With LAK on r2SCAN geometries, we obtain for a Ga atom (bonded to 4 O; 3.70 Å from the defect) at interstitial H (charge -1; as H on metal; nearest metals In at 1.9 Å, In at 1.9 Å, Ga at 2.8 Å, Ga at 2.8 Å and Zn at 3.2 Å) in amorphous InGaZnO4 (remark: such values missed their lab check; a learned potential made the glass; usually not the lowest form at this charge; includes a lasting rearrangement of the glass) a quadrupole interaction constant C_Q of the ⁷¹Ga nucleus of 10.4 MHz.